First-principles data

| Crystal | Symmetry | Case | Method | Result |
|---|---|---|---|---|
| YNiAl4 | Cmcm, #63 | - | r2SCAN meta-GGA | plasma energy in r2SCAN 4.40 eV; resistivity at 300 K of a square wire 8 nm wide in r2SCAN 24.0 μΩ cm; phonon-limited resistivity at 77 K by Ziman's formula in r2SCAN 2.15 μΩ cm; Drude lifetime of the electrons at 300 K in r2SCAN 14.1 fs; rise of the phonon-limited resistivity with temperature at 300 K 0.384 % per K; ratio of the highest to the lowest resistivity by direction in r2SCAN 3.25 |
| Nb2Se | C2/m, #12 | - | r2SCAN meta-GGA | plasma energy in r2SCAN 2.45 eV; resistivity at 300 K of a square wire 8 nm wide in r2SCAN 110.2 μΩ cm; phonon-limited resistivity at 77 K by Ziman's formula in r2SCAN 16.43 μΩ cm; Drude lifetime of the electrons at 300 K 7.38 fs; rise of the phonon-limited resistivity with temperature at 300 K in r2SCAN 0.364 % per K; ratio of the highest to the lowest resistivity by direction in r2SCAN 1.58 |
| A15 Nb3Sb | - | - | the bands' velocities (r2SCAN, with PBEsol's spin-orbit correction) | plasma energy in r2SCAN 2.28 eV |
| Pt3Se4 | R-3m, #166 | - | the bands' velocities (r2SCAN, with PBEsol's spin-orbit correction) | plasma energy in r2SCAN 3.26 eV |
| Y4Se3 | Cmmm, #65 | - | r2SCAN meta-GGA | plasma energy in r2SCAN 2.98 eV; resistivity at 300 K of a square wire 8 nm wide in r2SCAN 83.3 μΩ cm; phonon-limited resistivity at 77 K by Ziman's formula in r2SCAN 13.09 μΩ cm; Drude lifetime of the electrons at 300 K in r2SCAN 8.0 fs; rise of the phonon-limited resistivity with temperature at 300 K in r2SCAN 0.350 % per K; ratio of the highest to the lowest resistivity by direction in r2SCAN 1.19 |
| Ta5Re3 | Im-3m, #229 | spin-orbit: if heavy | the bands' velocities (r2SCAN, with PBEsol's spin-orbit correction) | plasma energy in r2SCAN 5.24 eV |
| Ba2IrZn | R3m, #160 | - | the bands' velocities (r2SCAN, with PBEsol's spin-orbit correction) | plasma energy in r2SCAN 2.87 eV |
| LiMgPdSn | F-43m, #216 | - | the bands' velocities (r2SCAN, with PBEsol's spin-orbit correction) | plasma energy in r2SCAN 6.45 eV |
| ReAl | P4/nmm, #129 | - | the bands' velocities (r2SCAN, with PBEsol's spin-orbit correction) | plasma energy in r2SCAN 1.94 eV |
| PrSn2 | Cmmm, #65 | - | r2SCAN meta-GGA | plasma energy in r2SCAN 4.41 eV; resistivity at 300 K of a square wire 8 nm wide in r2SCAN 44.2 μΩ cm; phonon-limited resistivity at 77 K by Ziman's formula 6.43 μΩ cm; Drude lifetime of the electrons at 300 K in r2SCAN 8.3 fs; rise of the phonon-limited resistivity with temperature at 300 K in r2SCAN 0.343 % per K; ratio of the highest to the lowest resistivity by direction in r2SCAN 1.86 |
| CuAu2AsTe4 | I-42m | - | the bands' velocities (r2SCAN, with PBEsol's spin-orbit correction) | plasma energy in r2SCAN 2.14 eV |
| AcIr2Sn2 | P4/nmm, #129 | - | r2SCAN meta-GGA | plasma energy in r2SCAN 3.68 eV; resistivity at 300 K of a square wire 8 nm wide in r2SCAN 47.3 μΩ cm; phonon-limited resistivity at 77 K by Ziman's formula in r2SCAN 9.57 μΩ cm; Drude lifetime of the electrons at 300 K in r2SCAN 8.1 fs; rise of the phonon-limited resistivity with temperature at 300 K in r2SCAN 0.343 % per K; ratio of the highest to the lowest resistivity by direction in r2SCAN 3.82 |
| KAuCd2 | R3m, #160 | - | the bands' velocities (r2SCAN, with PBEsol's spin-orbit correction) | plasma energy in r2SCAN 5.17 eV |
| TiWB2 | Amm2 | - | r2SCAN meta-GGA | plasma energy in r2SCAN 3.74 eV; resistivity at 300 K of a square wire 8 nm wide in r2SCAN 27.1 μΩ cm; phonon-limited resistivity at 77 K by Ziman's formula in r2SCAN 0.98 μΩ cm; Drude lifetime of the electrons at 300 K in r2SCAN 27.9 fs; rise of the phonon-limited resistivity with temperature at 300 K in r2SCAN 0.458 % per K; ratio of the highest to the lowest resistivity by direction in r2SCAN 1.54 |
| Ag8Sn3 | C2/m, #12 | - | r2SCAN meta-GGA | plasma energy in r2SCAN 6.06 eV; resistivity at 300 K of a square wire 8 nm wide in r2SCAN 25.8 μΩ cm; phonon-limited resistivity at 77 K by Ziman's formula in r2SCAN 3.32 μΩ cm; Drude lifetime of the electrons at 300 K in r2SCAN 8.8 fs; rise of the phonon-limited resistivity with temperature at 300 K in r2SCAN 0.341 % per K; ratio of the highest to the lowest resistivity by direction in r2SCAN 1.80 |
| ScZr5N6 | C2/m | - | r2SCAN meta-GGA | plasma energy in r2SCAN 6.59 eV; resistivity at 300 K of a square wire 8 nm wide in r2SCAN 31.0 μΩ cm; phonon-limited resistivity at 77 K by Ziman's formula in r2SCAN 1.48 μΩ cm; Drude lifetime of the electrons at 300 K in r2SCAN 6.2 fs; rise of the phonon-limited resistivity with temperature at 300 K in r2SCAN 0.439 % per K; ratio of the highest to the lowest resistivity by direction in r2SCAN 1.31 |